{"formula": "Os7Sc4Ge6", "sg": "No. 229", "xc": "r2SCAN", "elastic shear modulus [GPa]": 91, "Young's modulus E [GPa]": 237}